Calculated properties

r²SCAN+rVV10 gives a surface Al atom (bonded to 2 F and 3 O, and to Cl of the adsorbate; 3.3 Å below the adsorbate-free surface's top heavy atom) beside intact adsorbed TiCl4 on amorphous Al2O3 with 7.2 F per nm² (coverage 0.90 per nm²) (remark: one small patch, and a learned potential made the glass; the surface is metastable, as it has a lower form; partly dissociated, with a bond stretched by over 18%; a bond of the surface opens) a shortest Al–F bond of 1.77 angstrom, a length of the longest aluminum–fluorine bond of 1.96 angstrom, a shortest Al–O bond of 1.78 angstrom, a length of the longest aluminum–oxygen bond of 1.90 angstrom and an aluminum–chlorine bond distance to the adsorbate of 2.51 angstrom.